DFT results

When LaTiF₇ (P2₁/c, no. 14) is calculated with r2SCAN, the La 5d electron count per atom (filled states) is 0.8, the occupied La 5d band centre relative to the VBM is -2.03 eV, the La 4f electron count per atom (filled states) is 0.2, the occupied La 4f band centre relative to the VBM is -1.23 eV, the Ti 3d electron count per atom (filled states) is 1.7 and the occupied Ti 3d band centre relative to the VBM is -2.78 eV.
We ran r2SCAN on AgScHfS4 (Imma) and found that its main component Vzz of the EFG tensor at Hf is -7.24 ×10²¹ V/m², its Hf-site field-gradient asymmetry parameter is 0.32, its absolute value of eQV_zz/h at the hafnium nucleus is 590 MHz and its highest nuclear quadrupole resonance frequency of hafnium is 125 MHz.